First-principles data

Task: estimate the r²SCAN on r²SCAN+rVV10 geometries result for an unsupported monoclinic θ-Al2O3(001) film (C2/m, 6 cation layers) (indexing cell 11.8 × 2.9 × 5.6 Å, surface cell 2×1, H2O coverage per face: 2 per 34 Å²) (remark: not checked against measurements).
Answer: ΔE vs. bulk α phase (R-3c) + free H2O at 0 K 12.0 meV per cation and energy of the crystal that it was cut from relative to the bulk α (corundum, R-3c) phase 54.6 meV per cation